Simulation summary

| Formula | Symmetry | Theory | Formation energy [eV per atom] |
|---|---|---|---|
| L12 Pt3Ag | Pm-3m | r²SCAN+rVV10 | 0.01 |
| Ca5 Sb3 | P6₃/mcm, no. 193 | r2SCAN meta-GGA | -1.18 |